DFT results

Ni in place of one Rh atom 3.7 Å below the Rh(100) surface by rev-vdW-DF2 (remark: this method missed its lab check on pure metals) → substitution energy (Ni taken from ferromagnetic solid Ni, Rh returned to solid Rh) 0.24 eV
substitutional Ir on one Si site 3.1 Å below the Si-terminated C54-TiSi₂(111) surface, shortest axis a, longest axis c by rev-vdW-DF2 (remark: this method missed its lab check on pure metals; the clean surface is partly reconstructed) → substitution energy (Ir taken from solid Ir, Si returned to solid Si) 0.30 eV, segregation energy (from the like site 4.4 Å deep, negative if this site is favored) -0.28 eV
F in place of one Mo atom in the top plane of the Mo(100) surface, F relaxes off the site by r²SCAN+rVV10 on rescaled rev-vdW-DF2 geometries (remark: the same calculation in rev-vdW-DF2 missed its lab check on pure metals; metastable, as the impurity lies lower away from the site) → substitution energy (F taken from gaseous HF minus ½ H2, Mo returned to solid Mo) -0.57 eV, segregation energy (from the like site 4.6 Å deep, negative if this site is favored) -4.71 eV
Sc in place of one Ru atom in the top plane of the Ru(0001) surface by RPBE on rescaled rev-vdW-DF2 geometries (remark: the same calculation in rev-vdW-DF2 missed its lab check on pure metals) → substitution energy (Sc taken from solid Sc, Ru returned to solid Ru) -1.54 eV, segregation energy (from the like site 4.2 Å deep, negative if this site is favored) -1.45 eV
Sc in place of one Si atom 0.3 Å below the Ni/Si-terminated NiSi(111) surface, axes b < a < c by RPBE on rescaled rev-vdW-DF2 geometries (remark: the same calculation in rev-vdW-DF2 missed its lab check on pure metals) → substitution energy (Sc taken from solid Sc, Si returned to solid Si) -0.97 eV, segregation energy (from the like site 4.9 Å deep, negative if this site is favored) -1.07 eV
Ge substituting for one Ir atom in the outermost plane of stepped Ir(211) by RPBE on rescaled rev-vdW-DF2 geometries (remark: the same calculation in rev-vdW-DF2 missed its lab check on pure metals) → substitution energy (Ge taken from solid Ge, Ir returned to solid Ir) -1.71 eV, segregation energy (from the like site 4.6 Å deep, negative if this site is favored) -2.30 eV
Ti in place of one Si atom 2.7 Å below the Si-terminated hexagonal MoSi2(10-11) surface by BEEF-vdW on rescaled rev-vdW-DF2 geometries (remark: the same calculation in rev-vdW-DF2 missed its lab check on pure metals) → substitution energy (Ti taken from solid Ti, Si returned to solid Si) 0.24 eV, segregation energy (from the like site 4.5 Å deep, negative if this site is favored) -0.32 eV